First-principles data

compound, case, method, remark, (-1/-2) charge transition level above the VBM of 4H-SiC [eV]
C vacancy near the SiO₂-covered polar faces of 4H-SiC, "3.1 Å from interface 2 toward the 4H-SiC bulk, C face (0001̄) of 4H-SiC in contact with SiO₂, Si-coordinated site, CN = 4", HISS, one site in one model; involves a charge that breaks a bond of the interface's own; the same calculation in HSE06 missed its lab check, 3.25